| formula | symmetry | case | method | defect's acceptor level, above the valence-band top [eV] | defect's deepest level, from the nearer band edge [eV] |
|---|---|---|---|---|---|
| orthorhombic Cd2GeAs4 | No. 62 | N interstitial (N(i)) | r²SCAN, against HSE06's band edges | 0.34 | 0.32 |